Zr2NbSe6 (zirconium niobium selenide) in C2/m; rVV10; lowest optical phonon at the zone centre (negative if imaginary): 53.20 cm⁻¹
intermetallic FeCoGa in I4mm; GGA-PBEsol; lowest optical phonon at the zone centre (negative if imaginary): 213.8 cm⁻¹
intermetallic TaZn8 in I4/mmm; PET-OMat-S (machine-learned potential); lowest optical phonon at the zone centre (negative if imaginary): 69.61 cm⁻¹
Ti4CSb2 in I4/mmm; PET-OMAD-S (machine-learned potential); lowest optical phonon at the zone centre (negative if imaginary): 71.37 cm⁻¹
RbMgCrF6 (rubidium magnesium chromium fluoride) in P312; GGA-PBEsol; lowest optical phonon at the zone centre (negative if imaginary): 76.54 cm⁻¹
ZnSi2O5 in Cmcm; MACE-MPA-0+D3(BJ) (machine-learned potential); lowest optical phonon at the zone centre (negative if imaginary): 101.7 cm⁻¹
Pd5Au2Sb (palladium gold antimonide) in I4/mmm; GGA-PBEsol; lowest optical phonon at the zone centre (negative if imaginary): 87.44 cm⁻¹
intermetallic RhCo in P-3m1; GGA-PBEsol; lowest optical phonon at the zone centre (negative if imaginary): 78.09 cm⁻¹
Ta2Nb2CrN5 (tantalum niobium chromium nitride) in I4mm; GGA-PBEsol (remark: not the ground state); lowest optical phonon at the zone centre (negative if imaginary): 57.52 cm⁻¹
Cu2InAlTe4 (copper indium aluminum telluride) in I-42m; PET-OMAD-S (machine-learned potential); lowest optical phonon at the zone centre (negative if imaginary): 47.14 cm⁻¹
V2TaNbO8 (vanadium tantalum niobium oxide) in Immm; GGA-PBEsol; lowest optical phonon at the zone centre (negative if imaginary): -77.28 cm⁻¹
BiTeSe4 in P2/m; LDA; lowest optical phonon at the zone centre (negative if imaginary): 47.65 cm⁻¹
intermetallic VCr3 in Cmcm; PET-OMat-S (machine-learned potential); lowest optical phonon at the zone centre (negative if imaginary): 209.9 cm⁻¹
Nb6C5N in P-31m; PET-OMat-S (machine-learned potential); lowest optical phonon at the zone centre (negative if imaginary): 159.2 cm⁻¹
TaNb3Ru4 in P4/mmm; PET-OMAD-S (machine-learned potential); lowest optical phonon at the zone centre (negative if imaginary): 46.13 cm⁻¹
Cr2MoVN4 (chromium molybdenum vanadium nitride) in P-6m2; GGA-PBEsol; lowest optical phonon at the zone centre (negative if imaginary): 169.1 cm⁻¹